| compound | symmetry | functional | result |
|---|---|---|---|
| Cs2AgAlAs2 | No. 72 | r2SCAN+rVV10 | average Bader volume of Cs 36.3 Å3; average Bader volume of Ag 21.2 Å3; average Bader volume of Al 7.6 Å3; average Bader volume of As 35.0 Å3 |
| SrCuSn | P-6m2 | r²SCAN | DOS(E_F) 0.41 per eV per atom |